Computed values

Formula & Symmetry & Case & Functional & Remark & Result \\
\hline
TlBiF6 & R-3 & - & HSEsol & - & calculated band gap 2.78 eV \\
LuSF & P4/nmm & - & HSE06 hybrid DFT & - & elastic constant C33 190.9 GPa; elastic constant C44 55.71 GPa; Poisson's ratio (Hill average) 0.278; longitudinal speed of sound in a polycrystal 4.955 km/s; transverse speed of sound in a polycrystal 2.749 km/s; elastic Debye temperature 366.0 K \\
Ti4MnAg3 & P4/mmm & - & r2SCAN meta-GGA & - & net moment 0.30 μB per atom \\
AuSnSb & F-43m & - & DFT (PBEsol) & - & volume 25.4 Å³ per atom \\
Zr8Mo & I4/mmm & - & HISS & - & calculated band gap 0.00 eV \\
Cd4ZnSe3STe & C2 & ordering with Imm2 symmetry, 20% of pairs unlike & optPBE-vdW & doubtful: it includes the strain energy of another functional's geometry & energy relative to the Imm2 order with 40% unlike pairs 1.234 meV/atom \\
In4Al2P3Sb2As & R3 & -0.75% (10-10) biaxial strain & PET-OMat-S+D3(BJ) (machine-learned potential) & - & volume 26.6 Å³ per atom \\
Pd4SnSb & P4mm & - & OFR2 & - & density of states within about 0.2 eV of the Fermi level 0.469 states/eV per atom \\